crystal; case; functional; remark; Mo 3d5/2 core-level binding energy relative to EF (calibrated against one experimental peak) [eV]; Mo 3d5/2 chemical shift referenced to the substrate's own Mo 3d5/2 line [eV]
adsorbate-free Mo(110); "surface Mo atom (bonded to 10 Mo, and to 2 C and O of the adsorbate; 0.3 Å above the adsorbate-free surface's top heavy atom) beside the adsorbed product of the step W(CO)5* → W(CO)4* + CO* (earlier: W(CO)6 dissociates at its bond to CO), θ = 0.89 nm⁻²"; PBEsol ΔSCF on r²SCAN+rVV10 geometries; "its lab check passed, but had no case like this; the product may have lower forms"; 228.12; 0.23